DFT results

Within MS-B86bl, ZrO2 (P42/nmc) (+2% uniaxial strain along [001]) is found to have an E_strain of 2.803 meV/atom and a σ (uniaxial, tension positive) of 4.253 GPa.